monoclinic Cu3Sn4 (C2/m) | mTASK | density of states within about 0.2 eV of the Fermi energy: 0.324 states/eV per atom
BaPdGe3 (I4mm), -2% uniaxial strain along [110] | MS0 | density of states within about 0.2 eV of the Fermi energy: 0.368 states/eV per atom | strain-induced change in total energy: 1.882 meV atom⁻¹ | longitudinal stress in uniaxial tension (+) or compression (−): -1.833 GPa
V5Os (Cmmm) | DFT (LDA) | density of states within about 0.2 eV of the Fermi energy: 0.985 states/eV per atom
tetragonal Rh4Pt (I4/m), in the unit cell of Rh4Ni | DFT (r2SCAN) | density of states within about 0.2 eV of the Fermi energy: 1.233 states/eV per atom
monoclinic AgBrCl (P2_1/m), [010] axis strained uniaxially by -1% | GFN1-xTB (tight binding) (remark: doubtful: it relaxed to a cell whose proportions differ from the given one's by over 8%) | density of states within about 0.2 eV of the Fermi energy: 0.772 states/eV per atom | strain-induced change in total energy: 0.290 meV atom⁻¹ | longitudinal stress in uniaxial tension (+) or compression (−): -0.462 GPa
LuAu4 (I4/mmm), on the lattice of LaAu4 | DFT (r2SCAN) | density of states within about 0.2 eV of the Fermi energy: 0.390 states/eV per atom
SnGeN2 (I-42d) | WC | density of states within about 0.2 eV of the Fermi energy: 0.067 states/eV per atom
tetragonal CoPtSi4 (P4/mmm), at p = 9 GPa | WC | density of states within about 0.2 eV of the Fermi energy: 0.204 states/eV per atom
AlB2-type TiB2 (P6/mmm), -0.75% uniaxial strain along [11-20] | DFT (r2SCAN) | density of states within about 0.2 eV of the Fermi energy: 0.130 states/eV per atom | strain-induced change in total energy: 0.989 meV atom⁻¹ | longitudinal stress in uniaxial tension (+) or compression (−): -5.001 GPa
trigonal NbVMo (P3m1) | DFT (r2SCAN) | density of states within about 0.2 eV of the Fermi energy: 1.058 states/eV per atom | mean Fermi velocity ⟨vF⟩: 4.111 10⁵ m/s | polarization-averaged intraband plasma energy: 6.781 eV | in-plane Drude plasma frequency: 6.828 eV | ħω_p,c: 6.687 eV | ρ0λ averaged over transport directions: 5.870 10⁻¹⁶ Ω m²
TaWMo4 (Cmmm) | AM05+SOC | density of states within about 0.2 eV of the Fermi energy: 0.484 states/eV per atom
MgNiCuZn (F-43m) | WC | density of states within about 0.2 eV of the Fermi energy: 0.411 states/eV per atom | mean Fermi velocity ⟨vF⟩: 7.951 10⁵ m/s
rhombohedral ordered Ba0.5Sr0.5F (R-3m) | BLYP | density of states within about 0.2 eV of the Fermi energy: 0.249 states/eV per atom | mean Fermi velocity ⟨vF⟩: 2.823 10⁵ m/s | Hill shear modulus: 14.76 GPa | VRH Young's modulus: 39.03 GPa | C11: 59.09 GPa | C12: 26.56 GPa
Pt (Fm-3m), +2% uniaxial strain along [001] | HISS | density of states within about 0.2 eV of the Fermi energy: 1.279 states/eV per atom | mean Fermi velocity ⟨vF⟩: 5.359 10⁵ m/s | strain-induced change in total energy: -0.583 meV atom⁻¹ | longitudinal stress in uniaxial tension (+) or compression (−): 0.895 GPa
tetragonal Ta2MoSi (P4_2/mmc) | hybrid DFT (HSE06) | density of states within about 0.2 eV of the Fermi energy: 0.242 states/eV per atom
hexagonal Mn5Ni (P-62m) | LAK | density of states within about 0.2 eV of the Fermi energy: 1.226 states/eV per atom
orthorhombic IrRhIn2 (Pmmm) | DFT-PBEsol | density of states within about 0.2 eV of the Fermi energy: 0.312 states/eV per atom | mean Fermi velocity ⟨vF⟩: 6.642 10⁵ m/s | Hill shear modulus: 63.38 GPa | VRH Young's modulus: 170.9 GPa | polarization-averaged intraband plasma energy: 5.334 eV | ρ0λ averaged over transport directions: 13.99 10⁻¹⁶ Ω m²
tetragonal Mg4RhCu (I422) | hybrid DFT (HSE06) | density of states within about 0.2 eV of the Fermi energy: 0.172 states/eV per atom | Hill shear modulus: 36.44 GPa | VRH Young's modulus: 91.72 GPa | C11: 99.76 GPa | C12: 56.80 GPa | C13: 34.19 GPa
TaRu2Sb (P4/mmm), on the lattice of HfRu2Sb | DFT-PBEsol | density of states within about 0.2 eV of the Fermi energy: 1.075 states/eV per atom | mean Fermi velocity ⟨vF⟩: 3.178 10⁵ m/s | polarization-averaged intraband plasma energy: 5.112 eV | in-plane Drude plasma frequency: 3.979 eV | ħω_p,c: 6.835 eV | ρ0λ averaged over transport directions: 8.187 10⁻¹⁶ Ω m²
ε-Hf3N2 | OFR2 | density of states within about 0.2 eV of the Fermi energy: 0.288 states/eV per atom
tetragonal Ni5AsTe2 (I4/mmm) | hybrid DFT (HSE06) | density of states within about 0.2 eV of the Fermi energy: 0.412 states/eV per atom
tetragonal Y2ZrP3 (I4/mmm), +1% biaxial strain in (001), no Poisson relaxation | rev-vdW-DF2 | density of states within about 0.2 eV of the Fermi energy: 0.271 states/eV per atom | strain-induced change in total energy: 3.495 meV atom⁻¹ | average in-plane stress (tensile positive): 2.691 GPa
hexagonal VRuNi (P-6m2) | hybrid DFT (HSE06) | density of states within about 0.2 eV of the Fermi energy: 0.562 states/eV per atom | mean Fermi velocity ⟨vF⟩: 4.597 10⁵ m/s | Hill shear modulus: 90.00 GPa | VRH Young's modulus: 242.7 GPa | C11: 436.0 GPa | C12: 168.8 GPa
tetragonal RhNi2Co3 (P4/mmm) | OFR2 | density of states within about 0.2 eV of the Fermi energy: 1.174 states/eV per atom | degree of spin polarisation around EF: -61.32 % | maximum local spin moment: 1.811 μB